Compound; Space group; Functional; Remark; Energy of mixing from CuCoCl3I and CuCoCl3Br in the P1 structure [meV/atom]
triclinic Co2Cu2Cl6IBr; P1; DFT-LDA; doubtful: it includes the strain energy of another functional's geometry; 0.590